Calculations on Ba2Ti3Se8 [C2/m] with r2SCAN+rVV10 yield an effective electron mass in the b direction of 0.52 m₀, an electron effective mass at 16° from the a axis of 5.9 m₀ and a me* at 16° from the ab-plane normal of 12 m₀. Calculations on CsNa2Hg2F7 [I4/mmm] with r²SCAN yield an in-plane electron effective mass m*ab of 0.44 m₀ and a conduction-band effective mass along c of 0.58 m₀. Calculations on CaAgSb [P63mc] with r2SCAN+rVV10 yield an in-plane electron effective mass m*ab of 0.29 m₀ and a conduction-band effective mass along c of 0.89 m₀. With r2SCAN+rVV10, we obtain for K2LiGeBr5 [Cmc2_1] an electron effective mass along a of 0.27 m₀ and a conduction-band effective mass along c of 1.5 m₀.